## tetragonal Ag2CdSiTe4 (No. 82)
DD-RSH-CAM with spin-orbit coupling results
computed band-gap energy: 1.48 eV

## Hf2Pd (I4/mmm)
r²SCAN+rVV10 results
ΔHf: -0.52 eV atom⁻¹

## orthorhombic Sc5Nb2C7 (No. 65)
DFT-PBEsol results
rigidity modulus: 80 GPa
E: 205 GPa

## tetragonal RuSb2O6 (No. 136)
DFT-r2SCAN results
atomic volume: 11.7 Å3/atom

## hexagonal ThNiAl (No. 189)
DFT-r2SCAN results
calculated density: 9.10 g/cm3
energy above the convex hull of competing phases: -55 meV per atom
cohesive energy per atom: 5.33 eV atom⁻¹
DOS at the Fermi level: 0.37 per eV per atom

## orthorhombic HfZr2N4 (No. 62)
DFT-r2SCAN results
electronic contribution to the dielectric constant from r2SCAN: 11.14

## Hg2CdTe2S (Cmc21)
HSE06+D3 results
ΔHf: -0.32 eV atom⁻¹

## HgCd2Te3 (Imm2)
HSE06, with r²SCAN's spin-orbit correction results
computed photodiode band gap: 0.86 eV